| compound | space group | case | method | remark | result |
|---|---|---|---|---|---|
| Ag2CoCu | P2/m | - | PBEsol | - | near-Fermi-level density of states (DOS, window half-width ≈ 0.2 eV) 0.862 states/eV per atom; mean Fermi velocity ⟨vF⟩ 3.117 10⁵ m/s; spin polarisation near the Fermi level -66.44 %; largest on-site spin moment 1.582 Bohr magnetons |
| Se5Sn2Te3Zr2 | - | 2D sheet | r2SCAN | - | near-Fermi-level density of states (DOS, window half-width ≈ 0.2 eV) 0.178 states/eV per atom |
| AuGa3 | Amm2 | +3% biaxial strain in the (001) plane | r2SCAN | - | near-Fermi-level density of states (DOS, window half-width ≈ 0.2 eV) 0.349 states/eV per atom |
| LiFeP | P4/nmm | +4.5% uniaxial strain along [110] | TPSS | - | near-Fermi-level density of states (DOS, window half-width ≈ 0.2 eV) 0.491 states/eV per atom |
| SnCdSeTe | Pm | on the lattice of SnGeSeTe | rVV10 | - | near-Fermi-level density of states (DOS, window half-width ≈ 0.2 eV) 0.117 states/eV per atom |
| Hf2NiSi4V | Pm | - | LDA | - | near-Fermi-level density of states (DOS, window half-width ≈ 0.2 eV) 0.541 states/eV per atom |
| CsNaNbSe2 | P3m1 | - | PBEsol | - | near-Fermi-level density of states (DOS, window half-width ≈ 0.2 eV) 0.548 states/eV per atom |
| boron phosphide | Fm-3m | - | r2SCAN | - | near-Fermi-level density of states (DOS, window half-width ≈ 0.2 eV) 0.350 states/eV per atom; mean Fermi velocity ⟨vF⟩ 11.72 10⁵ m/s |
| S2SeTi3 | P-6m2 | +1% uniaxial strain along [0001] | GFN1-xTB (tight binding) | - | near-Fermi-level density of states (DOS, window half-width ≈ 0.2 eV) 2.469 states/eV per atom; strain-induced change in total energy -0.165 meV per atom; longitudinal stress in uniaxial tension (+) or compression (−) 1.126 GPa |
| Ag2Au3Pd2Si3 | P2/m | - | PBE | doubtful | near-Fermi-level density of states (DOS, window half-width ≈ 0.2 eV) 0.299 states/eV per atom |
| Hf3CN | R3m | - | PBEsol | - | near-Fermi-level density of states (DOS, window half-width ≈ 0.2 eV) 0.612 states/eV per atom; direction-averaged Drude plasma frequency 3.145 eV; bare in-plane plasma frequency ωp,ab 3.292 eV; bare c-axis plasma frequency ωp,c 2.827 eV; direction-averaged resistivity scaling figure of merit (ρ0λ) 14.41 10⁻¹⁶ Ω m²; (ρλ)_ab 13.28 10⁻¹⁶ Ω m² |
| AsScSe2Te2 | P-6m2 | - | PBE+D3(BJ) | - | near-Fermi-level density of states (DOS, window half-width ≈ 0.2 eV) 0.689 states/eV per atom |
| FePt2 | P-3m1 | on the lattice of FeCo2 | PW91 | - | near-Fermi-level density of states (DOS, window half-width ≈ 0.2 eV) 1.015 states/eV per atom; mean Fermi velocity ⟨vF⟩ 4.588 10⁵ m/s; spin polarisation near the Fermi level 4.93 %; largest on-site spin moment 2.272 Bohr magnetons |
| GeSn4 | R-3m | +2.4% uniaxial strain along [010] | r2SCAN | - | near-Fermi-level density of states (DOS, window half-width ≈ 0.2 eV) 0.051 states/eV per atom |
| barium bismuthate | Pm-3m | - | WC | - | near-Fermi-level density of states (DOS, window half-width ≈ 0.2 eV) 0.164 states/eV per atom |
| Cd3Se2SnTe2 | Pmmm | on the lattice of Pb3SnSe2Te2 | r2SCAN | - | near-Fermi-level density of states (DOS, window half-width ≈ 0.2 eV) 0.162 states/eV per atom |
| CdI2-type vanadium ditelluride | - | +2% uniaxial strain along [0001] | PBE+D3(BJ) | - | near-Fermi-level density of states (DOS, window half-width ≈ 0.2 eV) 0.665 states/eV per atom; mean Fermi velocity ⟨vF⟩ 3.282 10⁵ m/s; spin polarisation near the Fermi level 1.96 %; largest on-site spin moment 0.729 Bohr magnetons; strain-induced change in total energy 1.019 meV per atom; longitudinal stress in uniaxial tension (+) or compression (−) 0.716 GPa |
| InPtSn | F-43m | +3.6% uniaxial strain along [001] | r2SCAN | - | near-Fermi-level density of states (DOS, window half-width ≈ 0.2 eV) 0.306 states/eV per atom; mean Fermi velocity ⟨vF⟩ 10.67 10⁵ m/s |
| FeMnSSe | R3m | - | PBEsol | doubtful | near-Fermi-level density of states (DOS, window half-width ≈ 0.2 eV) 0.484 states/eV per atom; spin polarisation near the Fermi level 46.33 % |
| Al3Pt2 | P-3m1 | at 12 GPa | LDA | - | near-Fermi-level density of states (DOS, window half-width ≈ 0.2 eV) 0.168 states/eV per atom |
| tetragonal dimolybdenum nitride | - | -1% biaxial strain in the (001) plane | r2SCAN | - | near-Fermi-level density of states (DOS, window half-width ≈ 0.2 eV) 0.671 states/eV per atom; strain-induced change in total energy 3.990 meV per atom; mean in-plane stress (negative in compression) -5.078 GPa |
| AgZr | Pm-3m | - | rVV10 | - | near-Fermi-level density of states (DOS, window half-width ≈ 0.2 eV) 1.576 states/eV per atom; mean Fermi velocity ⟨vF⟩ 2.749 10⁵ m/s; E − E(P4/nmm) 153.3 meV per atom |
| Cu3Au-type Pt3Ti | - | -1.2% biaxial strain in the (001) plane | r2SCAN | - | near-Fermi-level density of states (DOS, window half-width ≈ 0.2 eV) 0.354 states/eV per atom; mean Fermi velocity ⟨vF⟩ 2.950 10⁵ m/s; strain-induced change in total energy 5.230 meV per atom; mean in-plane stress (negative in compression) -4.751 GPa |
| In5Zn | R32 | +1% biaxial strain in the (0001) plane | r2SCAN | - | near-Fermi-level density of states (DOS, window half-width ≈ 0.2 eV) 0.441 states/eV per atom; mean in-plane stress (negative in compression) 0.705 GPa |
| Si4Ti3Zr | Pmmm | -1% uniaxial strain along [100] | LDA | - | near-Fermi-level density of states (DOS, window half-width ≈ 0.2 eV) 0.581 states/eV per atom |
| ZrTa2Si6 | C222 | -2.4% biaxial strain in the (010) plane, other dimensions held | LAK | - | near-Fermi-level density of states (DOS, window half-width ≈ 0.2 eV) 0.191 states/eV per atom |
| Hg2SSe | R-3m | - | LDA | - | near-Fermi-level density of states (DOS, window half-width ≈ 0.2 eV) 0.527 states/eV per atom; mean Fermi velocity ⟨vF⟩ 5.395 10⁵ m/s |
| AlCo | P-6m2 | on the lattice of TiCo | LDA (VWN) | - | near-Fermi-level density of states (DOS, window half-width ≈ 0.2 eV) 0.714 states/eV per atom; mean Fermi velocity ⟨vF⟩ 4.207 10⁵ m/s; spin polarisation near the Fermi level -23.41 %; largest on-site spin moment 0.664 Bohr magnetons |
| InBiS2 | P-6m2 | at 3 GPa | r²SCAN+SOC | doubtful | near-Fermi-level density of states (DOS, window half-width ≈ 0.2 eV) 0.215 states/eV per atom |
| PdPt3 | P4/mmm | on the lattice of PdNi3 | PBEsol | - | near-Fermi-level density of states (DOS, window half-width ≈ 0.2 eV) 1.119 states/eV per atom; mean Fermi velocity ⟨vF⟩ 4.928 10⁵ m/s; direction-averaged Drude plasma frequency 10.48 eV; bare in-plane plasma frequency ωp,ab 10.55 eV; bare c-axis plasma frequency ωp,c 10.34 eV; direction-averaged resistivity scaling figure of merit (ρ0λ) 3.335 10⁻¹⁶ Ω m² |
| GeSn | Fmmm | +3.6% shear strain between [100] and [010] | PBEsol | - | near-Fermi-level density of states (DOS, window half-width ≈ 0.2 eV) 0.389 states/eV per atom; mean Fermi velocity ⟨vF⟩ 8.911 10⁵ m/s |
| AsIn4PSb2 | R3m | -1.5% biaxial strain in the (0001) plane, other dimensions held | PBE+D3(BJ) | doubtful | near-Fermi-level density of states (DOS, window half-width ≈ 0.2 eV) 0.048 states/eV per atom |